Calculated properties

* Zn3MoN4 [Pmn21], -3% biaxial strain in the (001) plane, other dimensions held: GGA-PBEsol lowest optical phonon at the zone centre (negative if imaginary) 99.37 cm⁻¹, mean electronic relative permittivity 7.929, long-wavelength refractive index (mean over directions) 2.816